According to DFT (PBEsol), the (110) surface of TiNb3 (space group Fm-3m) (13.8 Å film) has a DOS within ~0.2 eV of E_F of 1.586 states/eV per atom.